DFT results

formula	symmetry	system	theory	remark	result
α-Al₂O₃	-	F atom occupying an O lattice site paired with a H interstitial defect, charge +1, spin 1/2, about C1 symmetry, nucleus: O with 4 Al at 1.86 to 1.99 Å and 1 H at 1.99 Å, 1.99 Å from the atom with the most spin	DD-PBE0 on HSE06 geometries	this charge is never the stable one	isotropic ¹⁷O hyperfine coupling a -53.9 MHz; axial ¹⁷O hyperfine coupling b (A∥ = a + 2b) -12.7 MHz; quadrupole coupling eQVzz/h of ¹⁷O 2.38 MHz; net spin on the atom (in its Voronoi cell) 0.069 electrons
α-quartz SiO₂	-	Sn atom occupying a Si lattice site paired with a missing O atom, charge -1, spin 1/2, about C1 symmetry, nucleus: O with 2 Si at 1.60 to 1.64 Å, 3.5 Å from the atom with the most spin	PBEsol on HSE06 geometries	-	isotropic ¹⁷O hyperfine coupling a -35.9 MHz; axial ¹⁷O hyperfine coupling b (A∥ = a + 2b) -2.21 MHz; quadrupole coupling eQVzz/h of ¹⁷O -5.13 MHz; net spin on the atom (in its Voronoi cell) 0.016 electrons
monoclinic HfO₂	P2₁/c, monoclinic	La atom occupying a Hf lattice site, charge +2, spin 3/2, about C1 symmetry, nucleus: O with 3 Hf at 2.13 to 2.28 Å and 1 O at 2.37 Å, with the most spin	HSE06	a lower, rearranged state exists	isotropic ¹⁷O hyperfine coupling a -15.1 MHz; axial ¹⁷O hyperfine coupling b (A∥ = a + 2b) -40.3 MHz; quadrupole coupling eQVzz/h of ¹⁷O -14.1 MHz; field-gradient asymmetry η 0.18; net spin on the atom (in its Voronoi cell) 0.809 electrons; net s spin on the atom (in its PAW sphere) 0.012 electrons
m-ZrO₂	-	Fe atom occupying a Zr lattice site, charge -1, spin 5/2, about C1 symmetry, nucleus: O with 1 Fe at 1.97 Å and 2 Zr at 2.07 to 2.14 Å, 1.97 Å from the atom with the most spin	DD-PBE0 on HSE06 geometries	-	isotropic ¹⁷O hyperfine coupling a -13.2 MHz; axial ¹⁷O hyperfine coupling b (A∥ = a + 2b) -2.41 MHz; quadrupole coupling eQVzz/h of ¹⁷O -2.19 MHz; net spin on the atom (in its Voronoi cell) 0.148 electrons
Ga1 In1 O4 Zn1	P2/m, monoclinic	N atom occupying an O lattice site paired with a Zn-on-Ga antisite defect, Ga and Zn ordered in rows, charge +1, spin 1/2, on the O site with 2 Ga and 2 Zn at a mean 1.99 Å, about Cs symmetry, nucleus: O with 1 N at 1.35 Å and 1 In at 2.14 Å, 1.35 Å from the atom with the most spin	HSE06	this charge is never the stable one	isotropic ¹⁷O hyperfine coupling a -34.2 MHz; axial ¹⁷O hyperfine coupling b (A∥ = a + 2b) -58.9 MHz; quadrupole coupling eQVzz/h of ¹⁷O -11.1 MHz; field-gradient asymmetry η 0.69; net spin on the atom (in its Voronoi cell) 0.336 electrons; net s spin on the atom (in its PAW sphere) 0.006 electrons